crystal	symmetry	functional	result
ScVNiAl	F-43m, #216	DFT (r2SCAN)	largest atomic magnetic moment 2.43 μB; saturation magnetization 0.58 T; spin polarization ratio at the Fermi energy (absolute value) 31 %; energy of the lowest non-ferromagnetic order relative to the ferromagnetic state 88 meV per magnetic atom
K2FeAuBr6	P-1, #2	r2SCAN+rVV10	calculated smallest valence-to-conduction band separation at the same k-point 0.33 eV
LiZnScN2	P3m1, #156	hybrid DFT (HSE06)	calculated band gap 3.11 eV
ZnCN2	Fdd2	r2SCAN+rVV10	total magnetic moment per atom 0.00 μB/atom